First-principles data

ordered In0.5Ga0.25Al0.25As(010) surface (Cm), 8.4 Å thick film; MS2 (remark: doubtful: it includes the strain energy of another functional's geometry); surface formation energy 0.63 J m-2
wolframite InTaO4 (P2/c), (001) surface, 10.4 Å film; LDA; ionisation energy 7.06 eV